zincblende AlSb, after r2SCAN+rVV10 structural relaxation / HSE06 hybrid DFT (remark: on the structure from r²SCAN+rVV10, of the electrons alone, at long wavelengths) / refractive index: 3.15 / birefringence: 0.000; vs expt.: refractive index = 3.445 (at the band-gap energy)
baghdadite (Ca<sub>3</sub>ZrSi<sub>2</sub>O<sub>9</sub>) / revPBE+D3 (remark: of the electrons alone, at long wavelengths) / refractive index: 1.82 / birefringence: 0.0288; vs expt.: refractive index = 1.658 (baghdadite, at 589 nm, middle principal value)
α-KNO<sub>3</sub> (No. 62) / PBE0 (remark: of the electrons alone, at long wavelengths) / refractive index: 1.41 / birefringence: 0.149; vs expt.: refractive index = 1.335 (at 589 nm, lower of two listed indices), size of the birefringence = 0.172 (niter, single crystal, at 589 nm)
K2Mo2O7 (P-1), on the r2SCAN+rVV10 structure / r2SCAN meta-GGA (remark: of the electrons alone, at long wavelengths) / refractive index: 1.80 / birefringence: 0.229
zincblende SiC / PBE+D3 (remark: of the electrons alone, at long wavelengths) / refractive index: 2.64 / birefringence: 0.000; vs expt.: refractive index = 2.63 (β (zincblende), at 671 nm, lithium light); SiC (phase not stated): size of the birefringence = 0.043 (visible)
hexagonal perovskite Ba<sub>5</sub>Ta<sub>4</sub>O<sub>15</sub>, after r2SCAN+rVV10 structural relaxation / r2SCAN meta-GGA (remark: of the electrons alone, at long wavelengths) / refractive index: 2.10 / birefringence: 0.110
ilmenite MgTiO<sub>3</sub> / RPBE (remark: of the electrons alone, at long wavelengths) / refractive index: 2.16 / birefringence: 0.300; vs expt.: refractive index = 2.19 (geikielite (hexagonal), mean index)
rock-salt KCl (Fm-3m) / r2SCAN+D3 (remark: of the electrons alone, at long wavelengths) / refractive index: 1.51 / birefringence: 0.000; vs expt.: refractive index = 1.46 (infrared)
ScF3 (Pm-3m) / revPBE+D3 (remark: of the electrons alone, at long wavelengths) / refractive index: 1.49 / birefringence: 0.000; vs expt.: refractive index = 1.401 (at 589 nm)
bismuth molybdenum oxide Bi<sub>2</sub>Mo<sub>2</sub>O<sub>9</sub> (No. 14) / DFT-LDA (remark: of the electrons alone, at long wavelengths) / refractive index: 2.39 / birefringence: 0.0706
sodium tungsten oxide Na<sub>2</sub>W<sub>2</sub>O<sub>7</sub> (No. 64) / RPBE (remark: of the electrons alone, at long wavelengths) / refractive index: 1.74 / birefringence: 0.227
calcite-type FeCO<sub>3</sub>, r2SCAN-D4 optimized structure / HSE06 hybrid DFT (remark: on the structure from r²SCAN+D4, of the electrons alone, at long wavelengths) / refractive index: 1.80 / birefringence: 0.226; vs expt.: refractive index = 1.789 (calcite type, geometric mean of ordinary (twice) and extraordinary indices), size of the birefringence = 0.24 (siderite, at 589 nm)